* CdI2-type VTe2: r2SCAN+D3(BJ) magnetic moment per atom 0.44 μ_B/atom
* InSn intermetallic (P4/mmm), periodic 3/3 multilayer: PBEsol atomic volume 26.1 Å³ per atom
* Mg3ZnSe2S2 (Pm), 2 + 2 superlattice: PBEsol median photon energy of the optical transitions 6.075 eV
* CoCuAuNi2 intermetallic (Pmn21), periodic 2/2 multilayer: r2SCAN DOS within ~0.4 eV of EF 0.871 states/eV per atom, spin polarisation of the electronic states near the Fermi level -64.73 %, highest spin moment of any atom 2.066 μB